Computed values

Task: estimate the DFT (r2SCAN) result for a selenium dopant on an oxygen site (Se(O)) in monoclinic HfO2 (P2_1/c, No. 14) (on the O site with 3 Hf neighbours at a mean 2.08 Å, net spin 1 μB at charge +3 and 0 μB at charge +2) (remark: it has rearranged away from the named sites; one charge is never the lowest (negative U); such values missed their lab check).
Answer: free-to-bound emission linewidth at 0 K (electron capture in charge state +3) 0.47 eV

Q: What does DD-r2SCAN give for an interstitial cobalt atom (Co(i)) in diamond cubic Si (net spin 2 μB at charge +1 and 1 μB at charge 0) (remark: the spin is unsure; such values missed their lab check)?
A: The spectral width of the emission at T = 0 K (h⁺ capture, initial q = 0) is 0.16 eV.

Q: What does hybrid DFT (HSE06) give for As on O's site in alpha-quartz SiO2 (P3221) (net spin 0 μB at charge +1 and 1 μB at charge 0) (remark: the spin is unsure; a lower state was found; such values missed their lab check)?
A: The free-to-bound emission linewidth at 0 K (electron capture in charge state +1) is 0.59 eV and the spectral width of the emission at T = 0 K (h⁺ capture, initial q = 0) is 0.53 eV.

Q: What does DFT (r2SCAN) give for a phosphorus dopant on an oxygen site (P(O)) in α-Al2O3 (net spin 1 μB at charge +2 and 0 μB at charge +1, in a metastable form at charge +1) (remark: one charge is never the lowest (negative U); such values missed their lab check)?
A: The free-to-bound emission linewidth at 0 K (electron capture in charge state +2) is 0.72 eV.

Q: What does HISS give for Al on Zn's site next to a vacancy of O in InGaZnO4 (P2/m) (with its cations ordered, on the O site with 3 In + 1 Zn neighbours at a mean 2.12 Å, net spin 1 μB at charge +2 and 0 μB at charge +1, in a metastable form at charge +1) (remark: one charge is never the lowest (negative U); the pair isn't bound at some charges; such values missed their lab check)?
A: The spectral width of the emission at T = 0 K (h⁺ capture, initial q = +1) is 0.46 eV.

Q: What does DFT (r2SCAN) give for a carbon divacancy (V(C)–V(C)) in 4H-SiC (P6_3mc, No. 186) (on the hexagonal site of C and the quasi-cubic site of C, net spin 0 μB at charge +2 and 1 μB at charge +1) (remark: such values missed their lab check)?
A: The free-to-bound emission linewidth at 0 K (electron capture in charge state +2) is 0.38 eV.

Task: estimate the HISS result for Se on Ge's site in diamond-cubic Ge (Fd-3m) (net spin 0 μB at charge +2 and 1 μB at charge +1) (remark: such values missed their lab check).
Answer: free-to-bound emission linewidth at 0 K (electron capture in charge state +2) 0.06 eV and spectral width of the emission at T = 0 K (h⁺ capture, initial q = +1) 0.06 eV

Q: What does hybrid DFT (HSE06) give for a Tc-for-Ga substitution in α-gallium nitride (total magnetic moment 2 μB for q = +2 and 1 μB for q = +1) (remark: such values missed their lab check)?
A: The free-to-bound emission linewidth at 0 K (electron capture in charge state +2) is 0.39 eV and the spectral width of the emission at T = 0 K (h⁺ capture, initial q = +1) is 0.40 eV.

Q: What does DD-r2SCAN give for Hg on Zr's site in monoclinic ZrO2 (P21/c) (net spin 0 μB at charge 0 and 1 μB at charge -1, in a metastable form at charge 0) (remark: a lower electronic state was found; one charge is never the lowest (negative U); such values missed their lab check)?
A: The free-to-bound emission linewidth at 0 K (electron capture in charge state 0) is 0.54 eV.

Task: estimate the DFT (r2SCAN) result for Au on Si's site in beta-Si3N4 (P63/m) (net spin 0 μB at charge -1 and 1 μB at charge -2, in a metastable form at charge -1) (remark: a lower electronic state was found; such values missed their lab check).
Answer: free-to-bound emission linewidth at 0 K (electron capture in charge state -1) 0.46 eV and spectral width of the emission at T = 0 K (h⁺ capture, initial q = -2) 0.45 eV

Task: estimate the HISS result for the complex formed by an antimony dopant on a silicon site and an interstitial hydrogen atom (Sb(Si)–H(i)) in zinc blende SiGe (an ordered alloy, net spin 0 μB at charge +2 and 1 μB at charge +1, in a metastable form at charge +1) (remark: one charge is never the lowest (negative U); the pair isn't bound at some charges; such values missed their lab check).
Answer: free-to-bound emission linewidth at 0 K (electron capture in charge state +2) 0.09 eV and spectral width of the emission at T = 0 K (h⁺ capture, initial q = +1) 0.11 eV

Task: estimate the HISS result for a germanium dopant on a nitrogen site (Ge(N)) in wurtzite AlN (P6_3mc, No. 186) (net spin 1 μB at charge +4 and 2 μB at charge +3) (remark: one charge is never the lowest (negative U); an unsure charge correction; such values missed their lab check).
Answer: free-to-bound emission linewidth at 0 K (electron capture in charge state +4) 0.57 eV

Q: What does DD-r2SCAN give for a nitrogen dopant on an oxygen site (N(O)) in β-Ga2O3 (on the O site with 3 Ga neighbours at a mean 1.91 Å, net spin 1 μB at charge +2 and 0 μB at charge +1, in a metastable form at charge +1) (remark: the host also self-traps holes; such values missed their lab check)?
A: The spectral width of the emission at T = 0 K (h⁺ capture, initial q = +1) is 0.59 eV.